A neutral Ge vacancy defect ($\mathrm{Vac_{Ge}}$) (site 3 of 3) in triclinic SrGe$_{2}$O$_{5}$ (P-1) (48-atom cell, from the pure elements) was studied in r²SCAN, where its E$_{f}$ equals 9.12 eV.

Within optB88-vdW, a neutral Se interstitial in HfZr3Se6Te2 (P3m1) (36-atom cell, from the pure elements) (remark: doubtful: it includes the strain energy of another functional's geometry) is found to have an E$_{f}$ of 1.81 eV.

A neutral Sr vacancy (4-fold site) in Sr5Cu3 (Fmmm) (32-atom cell, Cu-rich) was studied in vdW-DF (remark: doubtful: it includes the strain energy of another functional's geometry), where its E$_{f}$ equals 0.56 eV.

Within HSE, a neutral Zn-on-Pt antisite ($\mathrm{Zn_{Pt}}$) (7-fold site) in triclinic Zn$_{7}$Pt$_{4}$Ba$_{3}$ (P-1) (28-atom cell, from the pure elements) (remark: doubtful: it includes the strain energy of another functional's geometry) is found to have an E$_{f}$ of 1.86 eV.

Within HSE, a neutral Rh vacancy defect ($\mathrm{Vac_{Rh}}$) in orthorhombic GaRhY (Pnma) (24-atom cell, from the pure elements) (remark: doubtful: it includes the strain energy of another functional's geometry) is found to have an E$_{f}$ of 2.22 eV.

Within r²SCAN, a neutral N interstitial defect ($\mathrm{N_{i}}$) in rhombohedral Mn$_{4}$GeS$_{8}$ (R-3m) (26-atom cell, from the pure elements) is found to have an E$_{f}$ of 2.69 eV.

Neutral interstitial Ni ($\mathrm{Ni_{i}}$) in tetragonal ZnNi$_{4}$Y$_{2}$As$_{3}$ (P-4m2) (30-atom cell, from the pure elements) was studied in PET-OMat-S (machine-learned potential), where its E$_{f}$ equals 1.94 eV.

A neutral Zr-on-Pd antisite (site 4 of 4) in Zr2Pd9Ge (P4/mmm) (24-atom cell, from the pure elements) was studied in optPBE-vdW (remark: doubtful: it includes the strain energy of another functional's geometry), where its E$_{f}$ equals 0.58 eV.

A neutral As interstitial in In4PAsSb2 (I-42m) (32-atom cell, from the pure elements) was studied in r²SCAN+D3(BJ)-ATM (remark: doubtful), where its E$_{f}$ equals 2.18 eV.

Within GGA-PBEsol, a neutral In vacancy defect ($\mathrm{Vac_{In}}$) (site 1 of 2) in tetragonal ordered In$_{0.6}$Al$_{0.4}$Sb (I-4m2) (30-atom cell, from the pure elements) is found to have an E$_{f}$ of 2.18 eV.

Within OFR2, a neutral Sr vacancy in Sr3AlO (Pm-3m) (40-atom cell, from the pure elements) (remark: doubtful) is found to have an E$_{f}$ of 1.67 eV.

Within SevenNet-l3i5+D3(BJ) (machine-learned potential), a neutral Hf vacancy defect ($\mathrm{Vac_{Hf}}$) (site 2 of 4) in a sheet of ordered HfS$_{1.75}$Se$_{0.25}$ (36-atom cell, from the pure elements) (remark: doubtful: the cell, or its vacuum, may be too small for this result) is found to have an E$_{f}$ of 7.52 eV.